Calculated properties

Crystal  Space group  Case  Method  Remark  Result
ordered ZrIrGa0.5Al0.5  P-6m2, no. 187  -  r2SCAN  doubtful  unit-cell parameter c 6.158 Å
Al5PtPd2  I4/mmm, no. 139  -  HSE06  -  mean atomic volume 14.6 Å^3/atom
CaMgPb2P4  Ama2, no. 40  -  PBEsol  -  ΔH_f -0.07 eV atom⁻¹
Hf3Zr3PtSb2  P-62m  +2% biaxial strain in the (0001) plane, other dimensions held  r2SCAN  -  density of electronic states g(E) within roughly 0.2 eV on either side of the Fermi level 0.532 states/eV per atom; strain energy per atom 16.58 meV per atom; average in-plane stress (σ_xx + σ_yy)/2 (tensile > 0) 5.837 GPa
ordered Mg0.5Zn0.5S  Pmc21, no. 26  -1.2% uniaxial strain along [010]  TASK  -  computed E_g (direct) 4.451 eV
Ga4BAs4Sb  R3m, no. 160  -  PBEsol  -  density of electronic states g(E) within roughly 0.2 eV on either side of the Fermi level 0.064 states/eV per atom
ordered CuIn0.25Ga0.25Al0.5S2  Amm2, no. 38  -2% uniaxial strain along [100]  r2SCAN  -  mean atomic volume 18.9 Å^3/atom
Ca2AgBiSe4  P2/m, no. 10  -  AM05  -  m_h* (harmonic average over directions) 0.389 m_0
Cd3GeS3Te  Amm2, no. 38  -  HSE06  -  computed band-gap energy 1.50 eV
Fe2AuNi4  Imm2  -  PBEsol  -  density of electronic states g(E) within roughly 0.2 eV on either side of the Fermi level 1.068 states/eV per atom; spin polarization ratio near the Fermi energy -68.60 %; largest on-site spin moment 2.707 Bohr magnetons
ordered In0.5Ga0.375Al0.125As  P-4m2, no. 115  -1.5% uniaxial strain along [110]  r2SCAN  -  mean atomic volume 25.4 Å^3/atom
FeNi8Cu2  C2/m, no. 12  -  r2SCAN-L  -  computed band-gap energy 0.00 eV
Ti4FeRh  P4/mmm, no. 123  -0.5% uniaxial strain along [110]  r2SCAN  -  density of electronic states g(E) within roughly 0.2 eV on either side of the Fermi level 0.749 states/eV per atom; strain energy per atom 0.306 meV per atom; longitudinal stress in uniaxial tension (+) or compression (−) -0.933 GPa
CoAu3Ni3  Imm2, no. 44  -  HSE06  doubtful: it includes the strain energy of another functional's geometry  ΔH_f -0.04 eV atom⁻¹
Sc5As4S  I4/mmm  -  PET-OMat-S (machine-learned potential)  -  bulk elastic modulus 87 GPa
La2AsN  Imma, no. 74  -  MACE-MPA-0+D3(BJ) (machine-learned potential)  -  mean atomic volume 23.2 Å^3/atom
Ga4Al3As7  R3, no. 146  -  PBEsol  -  mean atomic volume 22.8 Å^3/atom
HfZrTiSiS8  I-4, no. 82  -  r2SCAN  -  computed band-gap energy 0.82 eV
MgY3Sn2  P4/mmm  -  PET-MAD-S 1.6 (machine-learned potential)  -  softest optical mode frequency at q = 0 (negative if unstable) 63.82 cm-1
C2H6Br5SeTa  Cmc21, no. 36  +1.6% biaxial strain in the (100) plane, other dimensions held  DD-r2SCANH  -  computed E_g (direct) 4.136 eV
Ga4Se3S  P63mc  -1.2% uniaxial strain along [1-100]  r2SCAN+D3(BJ)  -  unit cell dimension a 3.681 Å; crystal density 4.827 g cm⁻³; mean NN distance 2.413 Å; minimum first-shell distance around Se 2.434 Å; maximum distance from Se to its first-shell neighbors 2.442 Å; mean transverse strain ε_trans 0.230 %
CaNiCl4  I4/mcm, no. 140  -  MACE-MPA-0 (machine-learned potential)  -  softest optical mode frequency at q = 0 (negative if unstable) 49.35 cm-1
V8W  I4/mmm, no. 139  -  HSEsol  -  computed band-gap energy 0.00 eV
AgSc4AlSe8  P-42m, no. 111  -1.2% uniaxial strain along [100]  LDA  -  m_h* (harmonic average over directions) 1.143 m_0